Simulation summary

At the r2SCAN level, LaThN2I [P21/m, #11] (remark: doubtful) shows a hole mass (harmonic mean over directions) of 1.625 m_e.